First-principles data

Formula  Symmetry  System  Theory  Remark  Surface energy σ [J m⁻²]
LiBaInCl6  P312, no. 149  (11-20) surface plane, 9.9 Å film  r²SCAN  -  0.28
Rh4Ni  I4/m, no. 87  (100) surface plane, 8.8 Å film  HSE  doubtful: it includes the strain energy of another functional's geometry  2.74
ZrAu3  Pmmn, no. 59  (100) surface plane, 9.6 Å film  GGA-PBEsol  -  1.49
Ni2TlSe2  I4/mmm  (101) surface, 7.3 Å film  LDA  doubtful: it includes the strain energy of another functional's geometry  0.64
Mg4Pt2GaGe  P-6m2, no. 187  (11-20) surface plane, 10.9 Å film  SevenNet-0 (machine-learned potential)  -  0.78
Mg2Au4AgAl  R-3m, no. 166  (11-20) surface plane, 6.8 Å film  PET-MAD-S 1.6 (machine-learned potential)  -  0.96
ordered Ga0.5Al0.5P  R-3m, no. 166  (11-20) surface plane, 5.8 Å film  PET-OMAD-S (machine-learned potential)  -  0.98
Cu2AlBS4  I-4, no. 82  (100) surface plane, 7.6 Å film  LDA  doubtful: it includes the strain energy of another functional's geometry  1.30